α-Al2O3, carbon incorporated on the oxygen sublattice neighboring carbon incorporated on the oxygen sublattice, in its lowest form at each charge; HSE (remark: not checked against measurements); ΔV_rel (q = +1, EF = EV) 10.0 Å³; relaxation volume in charge state +1 with the Fermi level at the conduction band minimum 18.2 Å³
4H-SiC, sulfur incorporated on the carbon sublattice neighboring vanadium incorporated on the silicon sublattice, in its lowest form at each charge; HSE (remark: not checked against measurements); ΔV_rel (q = +2, EF = EV) 11.3 Å³; relaxation volume in charge state +2 with the Fermi level at the conduction band minimum 12.0 Å³; strain derivative of the defect formation energy, dE_f/dε, for biaxial tension in the (001) plane, q = +2, EF at the VBM -482 meV/%; strain derivative of the defect formation energy for uniaxial stress along [100] (tensile strain positive), charge state +2, EF at the VBM, minimum over defect orientations -192 meV/%; maximum strain derivative of the defect formation energy over orientations, uniaxial tension along [100], charge state +2, Fermi level at the VBM -189 meV/%
baddeleyite-type HfO2, magnesium incorporated on the hafnium sublattice neighboring sulfur incorporated on the oxygen sublattice, in its lowest form at each charge; DD-r²SCAN (remark: not checked against measurements); V_rel (q = 0) 9.8 Å³; dE_f/dε for biaxial strain in the (001) plane, tension positive, q = 0 -160 meV/%; strain derivative of the defect formation energy under uniaxial tension along [100], charge state 0 -165 meV/%
α-CaF2, cobalt in an interstitial position, in the lowest form on its migration path; GGA-PBEsol (remark: not checked against measurements); ΔV_rel (q = +1, EF = EV) 9.9 Å³; relaxation volume in charge state +1 with the Fermi level at the conduction band minimum 20.7 Å³
HfZrO4 in Pc, Mg on Hf's site next to Ta on Hf's site, an ordered alloy, in its lowest form at each charge; r²SCAN (remark: not checked against measurements); ΔV_rel (q = -2, EF = EV) 0.9 Å³; relaxation volume in charge state -2 with the Fermi level at the conduction band minimum -3.2 Å³
cubic GaAs, tungsten incorporated on the gallium sublattice, in its lowest form at each charge; HSE; ΔV_rel (q = +1, EF = EV) 5.1 Å³; relaxation volume in charge state +1 with the Fermi level at the conduction band minimum 23.8 Å³; strain derivative of the defect formation energy, dE_f/dε, for biaxial tension in the (001) plane, q = +1, EF at the VBM -26 meV/%; dE_f/dε (uniaxial stress ∥ [110], tensile ε > 0, q = +1, EF = E_VBM) -13 meV/%
cubic TiC in #225, V_C–S complex, S next to 6 Ti; r²SCAN (remark: rough, from a coarse k-mesh); relaxation volume ΔV_rel 8.7 Å³
alpha-quartz SiO2 in P3221, Mg on Si's site next to S on O's site, in its lowest form at each charge; HSE (remark: not checked against measurements); ΔV_rel (q = -1, EF = EV) 27.0 Å³; relaxation volume in charge state -1 with the Fermi level at the conduction band minimum 10.2 Å³
sinoite (Si2N2O), aluminum incorporated on the silicon sublattice neighboring a vacant oxygen site, in its lowest form at each charge; DD-r²SCAN (remark: not checked against measurements); ΔV_rel (q = -1, EF = EV) 1.7 Å³; relaxation volume in charge state -1 with the Fermi level at the conduction band minimum -8.4 Å³; strain derivative of the defect formation energy, dE_f/dε, for biaxial tension in the (001) plane, q = -1, EF at the VBM 39 meV/%; dE_f/dε (uniaxial stress ∥ [100], tensile ε > 0, q = -1, EF = E_VBM) 61 meV/%
hexagonal GaN, arsenic incorporated on the nitrogen sublattice neighboring cadmium incorporated on the gallium sublattice, in its lowest form at each charge; r²SCAN (remark: not checked against measurements); ΔV_rel (q = +1, EF = EV) 23.9 Å³; relaxation volume in charge state +1 with the Fermi level at the conduction band minimum 29.6 Å³; strain derivative of the defect formation energy, dE_f/dε, for biaxial tension in the (001) plane, q = +1, EF at the VBM -643 meV/%; dE_f/dε (uniaxial stress ∥ [100], tensile ε > 0, q = +1, EF = E_VBM) -217 meV/%
wurtzite ZnO, silver incorporated on the zinc sublattice neighboring fluorine incorporated on the oxygen sublattice, in its lowest form at each charge; DD-r²SCAN (remark: not checked against measurements); ΔV_rel (q = +1, EF = EV) 10.6 Å³; relaxation volume in charge state +1 with the Fermi level at the conduction band minimum 13.1 Å³; strain derivative of the defect formation energy, dE_f/dε, for biaxial tension in the (001) plane, q = +1, EF at the VBM -190 meV/%; strain derivative of the defect formation energy for uniaxial stress along [100] (tensile strain positive), charge state +1, EF at the VBM, minimum over defect orientations -81 meV/%; maximum strain derivative of the defect formation energy over orientations, uniaxial tension along [100], charge state +1, Fermi level at the VBM -38 meV/%
cubic GaP, arsenic incorporated on the gallium sublattice, in its lowest form at each charge; HSE (remark: the same atoms are lower as another defect; not checked against measurements); ΔV_rel (q = +2, EF = EV) 4.2 Å³; relaxation volume in charge state +2 with the Fermi level at the conduction band minimum -2.3 Å³; strain derivative of the defect formation energy, dE_f/dε, for biaxial tension in the (001) plane, q = +2, EF at the VBM -26 meV/%; dE_f/dε (uniaxial stress ∥ [110], tensile ε > 0, q = +2, EF = E_VBM) -13 meV/%
cubic C in #227, substitutional boron atom neighboring a substitutional germanium atom, in its lowest form at each charge; HSE; ΔV_rel (q = +1, EF = EV) 11.8 Å³; relaxation volume in charge state +1 with the Fermi level at the conduction band minimum 12.6 Å³; strain derivative of the defect formation energy, dE_f/dε, for biaxial tension in the (001) plane, q = +1, EF at the VBM -608 meV/%; strain derivative of the defect formation energy for uniaxial stress along [110] (tensile strain positive), charge state +1, EF at the VBM, minimum over defect orientations -368 meV/%; maximum strain derivative of the defect formation energy over orientations, uniaxial tension along [110], charge state +1, Fermi level at the VBM -234 meV/%
hafnon (HfSiO4), boron incorporated on the silicon sublattice neighboring phosphorus incorporated on the silicon sublattice, in its lowest form at each charge; HSEsol (remark: not checked against measurements); ΔV_rel (q = +1, EF = EV) -7.6 Å³; relaxation volume in charge state +1 with the Fermi level at the conduction band minimum -4.0 Å³
rutile GeO2 in #136, scandium incorporated on the germanium sublattice, in its lowest form at each charge; HSE (remark: not checked against measurements); V_rel (q = 0) 9.8 Å³
wurtzite AlN in #186, beryllium incorporated on the aluminum sublattice neighboring calcium incorporated on the aluminum sublattice, in its lowest form at each charge; r²SCAN (remark: not checked against measurements); ΔV_rel (q = -1, EF = EV) 7.3 Å³; relaxation volume in charge state -1 with the Fermi level at the conduction band minimum 0.5 Å³; strain derivative of the defect formation energy, dE_f/dε, for biaxial tension in the (001) plane, q = -1, EF at the VBM -270 meV/%; strain derivative of the defect formation energy for uniaxial stress along [100] (tensile strain positive), charge state -1, EF at the VBM, minimum over defect orientations -112 meV/%; maximum strain derivative of the defect formation energy over orientations, uniaxial tension along [100], charge state -1, Fermi level at the VBM -83 meV/%
diamond cubic Si, substitutional bismuth atom neighboring the silicon self-interstitial, in its lowest form at each charge; HSE; ΔV_rel (q = +1, EF = EV) 25.7 Å³; relaxation volume in charge state +1 with the Fermi level at the conduction band minimum 22.9 Å³; minimum dE_f/dε over defect orientations for biaxial tensile strain in the (001) plane, q = +1, EF at the VBM -198 meV/%; upper bound over defect orientations of the formation energy change per unit tensile biaxial strain in the (001) plane, charge +1, Fermi level at VBM -197 meV/%; strain derivative of the defect formation energy for uniaxial stress along [110] (tensile strain positive), charge state +1, EF at the VBM, minimum over defect orientations -120 meV/%; maximum strain derivative of the defect formation energy over orientations, uniaxial tension along [110], charge state +1, Fermi level at the VBM -64 meV/%
tetragonal MoSi2 in #139, V_Si–H complex, H next to 1 Mo and 4 Si; r²SCAN (remark: rough, from a coarse k-mesh); relaxation volume ΔV_rel -1.6 Å³
CuAu-I ordered In0.5Ga0.5As in #115, tellurium incorporated on the arsenic sublattice, an ordered alloy, in its lowest form at each charge; DD-r²SCAN (remark: not checked against measurements); ΔV_rel (q = +1, EF = EV) 15.0 Å³; relaxation volume in charge state +1 with the Fermi level at the conduction band minimum 31.0 Å³; strain derivative of the defect formation energy, dE_f/dε, for biaxial tension in the (001) plane, q = +1, EF at the VBM -100 meV/%; minimum strain derivative of the defect formation energy over orientations, uniaxial tension along [100] of the tetragonal cell, charge state +1, Fermi level at the VBM -58 meV/%; maximum strain derivative of the defect formation energy over orientations, uniaxial tension along [100] of the tetragonal cell, charge state +1, Fermi level at the VBM -40 meV/%